Within PBEsol on HSE06 geometries, Ti on Si's site next to interstitial H in 4H-SiC [P63mc] (4H polytype, charge 0, spin 1/2, on the quasi-cubic site of Si, about Cs symmetry, nucleus: H with 1 C at 1.12 Å and 1 Ti at 1.78 Å, part of the defect, 1.78 Å from the atom with the most spin) (remark: this charge is never the stable one) is found to have an isotropic ¹H hyperfine coupling a of 11.7 MHz, an axial ¹H hyperfine coupling b (A∥ = a + 2b) of 12.6 MHz and a net spin on the atom (in its Voronoi cell) of 0.053 electrons.
Within DD-PBE0 on HSE06 geometries, the H–Ba complex (Hᵢ–Ba_{Hf}) in monoclinic hafnium dioxide (charge 0, spin 1/2, about C1 symmetry, nucleus: H with 1 O at 0.97 Å, 1 Hf at 2.37 Å and 1 Ba at 2.95 Å, part of the defect, 5.6 Å from the atom with the most spin) (remark: this charge is never the stable one) is found to have an isotropic ¹H hyperfine coupling a of 0.01 MHz, an axial ¹H hyperfine coupling b (A∥ = a + 2b) of 0.72 MHz and a net spin on the atom (in its Voronoi cell) of 0.000 electrons.